crystal, symmetry, functional, formation energy [eV per atom]
Na3MoO4Cl, P4/nmm, DFT-r2SCAN, -2.21
CrNaGe2O6, C2/c, r2SCAN+U, -2.09
Ba2LaSbO6, C2/m, DFT-r2SCAN, -2.86
Ce2Br5, P21/m, r2SCAN+U, -2.19
η-Cr3Nb3C, -, DFT-r2SCAN, -0.11
TiMg3BaN4, Cm, DFT-r2SCAN, -1.20
MoCrGa2O6, C2/c, r2SCAN+U, -2.16
SnGeS3, P21/c, r2SCAN+rVV10, -0.45
Nb4MgO10, P1, DFT-r2SCAN, -2.84
ScSe2, C2/m, DFT-r2SCAN, -1.58
FeSbO4, Cmmm, r2SCAN+U, -1.69
LaK2Cl5, Pnma, r2SCAN+rVV10, -2.62